Computed values

Compound  Symmetry  Method  Result
CrSO<sub>4</sub>·3H<sub>2</sub>O  Cc, monoclinic  r2SCAN+U  rms displacement along one axis at 0 K (Cr) 0.049 Å; rms displacement along one axis at 0 K (H) 0.138 Å; rms displacement along one axis at 0 K (S) 0.046 Å; rms displacement along one axis at 0 K (O) 0.071 Å
BaMgSb<sub>2</sub>  P4/nmm, tetragonal  r2SCAN+rVV10  formation energy -0.93 eV/atom